N8SiY6Zn (Pm); DFT (PBEsol); V/N: 15 Å^3/atom